DFT results

| crystal | space group | case | theory | remark | result |
|---|---|---|---|---|---|
| c-In2O3 | - | Zn substitutional on In, In sublattice position coordinated by 6 O atoms, mean separation 2.19 Å, total spin magnetization 2 μB (charge state +1), 1 μB (charge state 0) | DD-r2SCAN | the same atoms are lower as another defect | mass-weighted displacement ΔQ between the charge states (+1/0) 3.32 amu^½ Å; largest displacement of an atom between the charge states (+1/0) 0.27 Å |
| wurtzite AlN | - | complex formed by a vacancy on the N sublattice and a Ca substitutional on Al, net magnetization 0 μB (q = 0), 1 μB (q = -1) | r2SCAN meta-GGA | - | mass-weighted displacement ΔQ between the charge states (0/-1) 1.53 amu^½ Å; largest displacement of an atom between the charge states (0/-1) 0.13 Å |
| diamond cubic Si | - | complex formed by a C interstitial defect and N on a lattice site, net magnetization 1 μB (q = 0), 0 μB (q = -1) | HISS | - | mass-weighted displacement ΔQ between the charge states (0/-1) 1.26 amu^½ Å; largest displacement of an atom between the charge states (0/-1) 0.19 Å |
| α-Al2O3 | R-3c | As on Al's site, net spin 0 μB at charge 0 and 1 μB at charge -1 | r2SCAN meta-GGA | - | mass-weighted displacement ΔQ between the charge states (0/-1) 4.70 amu^½ Å; largest displacement of an atom between the charge states (0/-1) 0.51 Å |
| α-GaN | - | complex formed by a F interstitial defect and a Fe substitutional on Ga, N↑ − N↓ equivalent to 3 μB at q = +1 and 4 μB at q = 0, higher-lying local minimum at q = 0 | DD-r2SCAN | the same atoms are lower as another defect; may be a broken-symmetry spin state; the pair isn't bound at some charges | mass-weighted displacement ΔQ between the charge states (+1/0) 2.27 amu^½ Å; largest displacement of an atom between the charge states (+1/0) 0.31 Å |
| 4H-SiC | - | complex formed by a vacancy on the Si sublattice and a S substitutional on C, on a hexagonal C lattice site and a quasi-cubic Si lattice site, total spin moment 1 μB in the -1 charge state and 0 μB in the -2 charge state | r2SCAN meta-GGA | - | mass-weighted displacement ΔQ between the charge states (-1/-2) 0.76 amu^½ Å; largest displacement of an atom between the charge states (-1/-2) 0.07 Å |
| β-Ga2O3 | C2/m | Ca on Ga's site next to a vacancy of Ga, on the Ga site with 4 O neighbours at a mean 1.84 Å and the Ga site with 6 O neighbours at a mean 2.00 Å, net spin 0 μB at charge -2 and 1 μB at charge -3, in a metastable form at charge -2 | r2SCAN meta-GGA | one charge is never the lowest (negative U); may be a broken-symmetry spin state; the pair isn't bound at some charges; an unsure charge correction | mass-weighted displacement ΔQ between the charge states (-2/-3) 2.02 amu^½ Å; largest displacement of an atom between the charge states (-2/-3) 0.12 Å |
| hexagonal La2O3 | No. 164 | Co substitutional on La, N↑ − N↓ equivalent to 3 μB at q = -1 and 2 μB at q = -2, higher-lying local minimum at q = -2 | DD-r2SCAN | it has rearranged away from the named sites | mass-weighted displacement ΔQ between the charge states (-1/-2) 6.99 amu^½ Å; largest displacement of an atom between the charge states (-1/-2) 0.79 Å |